Calculated properties

1. ordered Sr0.5Ca0.5N2 (space group C2, monoclinic), -1% uniaxial strain along [010]: HSE calculated E_g 0.00 eV